According to r2SCAN+rVV10, B1 Cu1 S2 [#29] has a net magnetic moment μ of 0.00 μB per atom.
According to r2SCAN+rVV10, the Ba1 Pb2 S3 (130) surface [#71] has an IP of 4.38 eV.
At the r2SCAN+D4 level, Sb1 Te2 V3 [#63] shows a bulk modulus K of 75 GPa.
At the r²SCAN level, the Ir4 Na1 Nb4 O24 Sr7 (11-20) surface [#146] shows a specific surface energy of 1.52 J/m².